Simulation summary

ωB97M-V//ωB97X-D3(BJ) predicts that gaseous VO(OiPr)⁻ (anion of: isopropoxooxovanadium) has a multiplicity of the most stable spin state of 4.
ωB97M-V//ωB97X-D3(BJ) predicts that gaseous HfCl2(NH2)⁺ (cation of: amidodichlorohafnium) has a multiplicity of the most stable spin state of 1.
ωB97M-V//ωB97X-D3(BJ) predicts that gaseous Ti(OH)⁺ (cation of: hydroxotitanium) has a multiplicity of the most stable spin state of 3.
ωB97M-V//ωB97X-D3(BJ) predicts that gaseous Rh(NH2)2⁻ (anion of: diamidorhodium) (remark: a ground state's spin is unsure) has a multiplicity of the most stable spin state of 3.
ωB97M-V//ωB97X-D3(BJ) predicts that gaseous RhMeF2 (name: difluoro(methyl)rhodium) has a multiplicity of the most stable spin state of 3.
ωB97M-V//PBE0-D3(BJ) predicts that gaseous RuCp(allyl)(CO) has a multiplicity (2S + 1) of the ground state of 1.
ωB97M-V//ωB97X-D3(BJ) predicts that gaseous PdF2 (name: palladium difluoride) (remark: a ground state's spin is unsure) has a multiplicity of the most stable spin state of 3.
ωB97M-V//ωB97X-D3(BJ) predicts that gaseous Ru(Me-amd)2(CO)2⁺ (cation of: dicarbonylbis(N,N'-dimethylacetamidinato)ruthenium) has a multiplicity of the most stable spin state of 2.